| Crystal | Space group | Method | Result |
|---|---|---|---|
| Sr2Al3Si | Pmm2 | r2SCAN | number of electrons in occupied 3p states per Al atom 2.6; band center ε_3p − EF of occupied Al states -2.21 eV; number of electrons in occupied 3p states per Si atom 3.4; band center ε_3p − EF of occupied Si states -2.63 eV |
| TiPdPtGa | F-43m, #216 | r2SCAN | Pd–Ga nearest-neighbor distance 2.69 angstrom; Ti–Pd nearest-neighbor distance 2.69 angstrom; Ti–Pt nearest-neighbor distance 2.69 angstrom |
| La2MgInN | P4/mmm, #123 | r2SCAN | K0 71 GPa |
| NbNiAl | I4mm, #107 | r2SCAN | ωp 4.34 eV; vF,rms 4.25 ×10⁵ m/s; ρ0λ product 12.6 ×10⁻¹⁶ Ω m²; lowest plasma frequency ωp 4.03 eV; plasma frequency along the direction where it is highest 4.48 eV; best-axis ρλ 11.6 ×10⁻¹⁶ Ω m² |
| Y3Sc2Ag3 | Immm | r2SCAN | shear modulus μ 30.8 GPa; Young's modulus of elasticity 80.1 GPa; Poisson's ratio ν 0.30; mass density 5.85 g cm⁻³; bulk modulus 66.1 GPa; universal anisotropy index A^U 0.23 |
| La2Rh9B6 | P6/mmm | r2SCAN | average Bader charge of La 1.66 e; average Bader charge of Rh -0.34 e; average Bader charge of B -0.04 e |
| ScMg2Ag | F-43m | r2SCAN | Re(ε) at 633 nm -2.4; imaginary part of the dielectric function at 633 nm 13 |
| Ba3GaSe4Cl | Pnma, #62 | r2SCAN+rVV10 | number of electrons in occupied 5p states per Ba atom 6.0; occupied Ba 5p band centre relative to the VBM -12.38 eV; number of electrons in occupied 4s states per Ga atom 1.0; occupied Ga 4s band centre relative to the VBM -7.22 eV; number of electrons in occupied 4p states per Ga atom 1.9; number of electrons in occupied 4p states per Se atom 5.1 |